formula, space group, system, method, remark, result
diphosphorus trisulfide, "Pmn21, orthorhombic", "isolated sheet, 3-layer stack", HSE06+D3, -, cleaving energy 0.15 J m⁻²
BaGaGe, P-6m2, -, WC, -, density of states N(E) averaged over approximately E_F ± 0.4 eV 0.509 states/eV per atom
(001) Sc6Ru5Co surface, "Immm, orthorhombic", film thickness 20.0 Å, HISS, -, computed E_g 0.00 eV
alpha-titanium sesquioxide, -, -, r2SCAN+rVV10, -, density of states N(E) averaged over approximately E_F ± 0.4 eV 0.532 states/eV per atom
(010) FeNi5 surface, "Cmmm, orthorhombic", film thickness 20.8 Å, DFT-PBEsol, -, magnetization M 0.99 μB per atom
Cd2HgTe3, "P3m1, trigonal", "substitutional phosphorus on the tellurium site (next to 3 Cd and 1 Hg), 1-in-12 replacement", DFT-r2SCAN, -, unit cell dimension a 4.582 angstrom; c 11.32 angstrom; average bond length at the dopant site (4 nearest neighbors) 2.509 angstrom; relative change in volume per atom -2.983 %
AuCu6In2, "C2/m, monoclinic", -, PET-OMat-S (machine-learned potential), -, B_0 112 GPa
InAl4N4Sb, "I-4, tetragonal", -, DFT-r2SCAN, doubtful, hole conductivity effective mass (directional harmonic mean) 1.612 m0
ordered BiOBr0.5I0.5, "P4mm, tetragonal", "isolated sheet, 2-layer stack", HSEsol, doubtful, ionization potential 7.14 eV
TaNi2Te2, "Pnma, orthorhombic", "isolated sheet, 2-layer stack", HSE06+D3(BJ), -, WF 4.54 eV
Rb3RhH6, "Fm-3m, cubic", -, DFT-PBEsol, -, effective mass of electrons 0.53 m0
Mg7In4Sn, P-3m1, "neutral In vacancy (site 1 of 2), 48-atom cell", DFT-HSE06, -, density of states N(E) averaged over approximately E_F ± 0.4 eV 0.320 states/eV per atom
ilmenite CdSnO3, R-3, "Ca substituting for Sn, 1 in 8", DFT-r2SCAN, -, energy of substitution 1.83 eV
Ti5Ru4Ga, "P4/mmm, tetragonal", "substitutional aluminum on the gallium site, 1-in-4 replacement", DFT-HSE06, -, energy of substitution 0.12 eV
ZrS, I41md, "Mo substituting for Zr, 1 in 18", DFT-r2SCAN, -, unit cell dimension a 3.434 angstrom; c 12.03 angstrom; average bond length at the dopant site (6 nearest neighbors) 2.644 angstrom; relative change in volume per atom -0.839 %
(001) EuIrSn2 surface, "Cmcm, orthorhombic", film thickness 15.0 Å, DFT-r2SCAN, -, density of states N(E) averaged over approximately E_F ± 0.2 eV 0.898 states/eV per atom; spin polarization P close to the Fermi level 51.37 %; largest single-site spin moment (m_max) 6.853 μB
VCr3, "P4/mmm, tetragonal", -, DFT-r2SCAN, -, density of states N(E) averaged over approximately E_F ± 0.4 eV 0.573 states/eV per atom
ScInGaN3, P-3m1, "Pb substituting for Sc, 1 in 8", DFT (LDA), doubtful: it includes the strain energy of another functional's geometry, energy of substitution 7.20 eV
Y3AuAl3Ge2, P31m, -, r2SCAN+D3(BJ)-ATM, -, density of states N(E) averaged over approximately E_F ± 0.4 eV 0.409 states/eV per atom
Ba2ZnAsSb, P21/m, "(100) surface, 14.9 Å film", DFT-PBEsol, -, ionization potential 3.05 eV
Cs2LiAlCl6, P-3m1, -, DFT-HSE06, -, computed widest gap in the density of states around E_F 6.121 eV; computed HOMO-LUMO gap 6.121 eV
NbSiC2, Pmn21, -, HISS, -, computed E_g 0.00 eV
ordered Sn0.25Si0.25Ge0.5, "P-4m2, tetragonal", "substitutional gallium on the silicon site (site 2 of 2), 1-in-6 replacement", GAM, doubtful: it includes the strain energy of another functional's geometry, energy of substitution -0.05 eV
MgIr2In, "Fm-3m, cubic", "substitutional cadmium on the magnesium site, 1-in-8 replacement", DFT (LDA), -, density of states N(E) averaged over approximately E_F ± 0.4 eV 0.376 states/eV per atom
Y3Au7Ga4, P-1, "Hg substituting for Ga (5-fold site), 1 in 8", DFT-r2SCAN, -, density of states N(E) averaged over approximately E_F ± 0.4 eV 0.457 states/eV per atom
(110) RhPt4 surface, "I4/m, tetragonal", film thickness 8.7 Å, DFT-r2SCAN, -, E_surf 2.17 J m⁻²
Sc3Zn2In, P4/mmm, -, PET-OMat-S (machine-learned potential), -, second-order elastic constant C44 64.46 GPa; Poisson's ratio from the Hill-averaged bulk and shear moduli 0.275; polycrystalline P-wave velocity 4.809 km s⁻¹; transverse elastic wave velocity in the polycrystal 2.679 km s⁻¹; Debye temperature from elastic wave velocities 326.7 K
MgSc2Ir, Fm-3m, "(110) surface, 9.4 Å film", DFT-PBEsol, -, WF 3.97 eV
MnPd2O6, "P-31m, trigonal", -, OFR2, doubtful: it includes the strain energy of another functional's geometry, ΔH_f -0.94 eV atom⁻¹
barium magnesium fluoride, -, "(010)-oriented slab, thickness: approx. 7 Å", DFT-r2SCAN, -, CBM depth below vacuum 1.06 eV
TaGaOCl4, C2, -, DFT-HSE06, -, effective mass of electrons 1.07 m0
3R-YCuO2, -, "substitutional rhodium on the copper site, Rh doping level: 25%", DFT-PBEsol, "doubtful: differences from other cells or methods may come from unequal k-meshes, smearings or other settings", largest single-site spin moment (m_max) 1.159 μB